Compound, System, Theory, Remark, Result
S_i in the subsurface of the TiN(100) face, "1.4 S atoms/nm², most stable site 2.15 to 4.3 Å deep", r²SCAN+rVV10 on rescaled rev-vdW-DF2 geometries, "the same calculation in rev-vdW-DF2 missed its lab check on pure metals; a host atom moved far off its site; metastable, as a structure with a displaced host atom lies over 1 eV lower", energy of absorption of sulfur with respect to gaseous H2S minus H2 (negative when exothermic) 9.08 eV; ΔE vs. S(ads) 9.95 eV
subsurface S_i at the Si-terminated hexagonal MoSi2(10-11) surface, "1.4 S atoms/nm², most stable site up to 2.15 Å deep", BEEF-vdW on rescaled rev-vdW-DF2 geometries, "the same calculation in rev-vdW-DF2 missed its lab check on pure metals; a host atom moved far off its site; metastable, as a structure with a displaced host atom lies over 1 eV lower", energy of absorption of sulfur with respect to gaseous H2S minus H2 (negative when exothermic) 3.95 eV; ΔE vs. S(ads) 5.41 eV
subsurface interstitial Si under the W(100) surface, "1.2 Si atoms/nm², most stable site 2.15 to 4.3 Å deep", BEEF-vdW on rescaled rev-vdW-DF2 geometries, "the same calculation in rev-vdW-DF2 missed its lab check on pure metals; metastable, as a structure with a displaced host atom lies over 1 eV lower", "absorption energy (Si taken from solid Si, negative if exothermic) 7.01 eV; ΔE vs. Si(ads) 9.14 eV"
atomic phosphorus incorporated interstitially just below the (10-11)-oriented Ru surface, "1.5 P atoms/nm², most stable site 2.15 to 4.3 Å deep", r²SCAN+rVV10 on rescaled rev-vdW-DF2 geometries, "the same calculation in rev-vdW-DF2 missed its lab check on pure metals; metastable, as a structure with a displaced host atom lies over 1 eV lower", P absorption energy E_abs referenced to gas-phase PH3 − 3/2 H2 (negative values are exothermic) 2.85 eV; ΔE vs. P(ads) 5.96 eV
atomic carbon incorporated interstitially just below the (111)-oriented Mo surface, "1.9 C atoms/nm², most stable site 2.15 to 4.3 Å deep", r²SCAN+rVV10 on rescaled rev-vdW-DF2 geometries, the same calculation in rev-vdW-DF2 missed its lab check on pure metals, carbon absorption energy from CH4 gas with release of 2 H2 to the gas phase (positive = endothermic) 2.32 eV; ΔE vs. C(ads) 1.00 eV
interstitial S atom beneath the ZrSi2(021) surface with Si termination, "axes c < a < b, 1.6 S atoms/nm², most stable site up to 2.58 Å deep", BEEF-vdW on rescaled rev-vdW-DF2 geometries, "the same calculation in rev-vdW-DF2 missed its lab check on pure metals; metastable, as a structure with a displaced host atom lies over 1 eV lower", energy of absorption of sulfur with respect to gaseous H2S minus H2 (negative when exothermic) 2.61 eV; ΔE vs. S(ads) 4.61 eV
interstitial B in the subsurface region of the N-terminated ε-TaN (10-11) surface, "1.2 B atoms/nm², most stable site up to 2.15 Å deep", BEEF-vdW on rescaled rev-vdW-DF2 geometries, "the same calculation in rev-vdW-DF2 missed its lab check on pure metals; metastable, as a structure with a displaced host atom lies over 1 eV lower", B absorption energy E_abs referenced to gas-phase BH3 − 3/2 H2 (negative values are exothermic) 1.52 eV; ΔE vs. B(ads) 1.69 eV
subsurface interstitial H under the Pd(100) surface, "1.6 H atoms/nm², most stable site 2.15 to 4.3 Å deep", rev-vdW-DF2, -, absorption energy of H relative to ½ H2(g) (negative = exothermic) -0.03 eV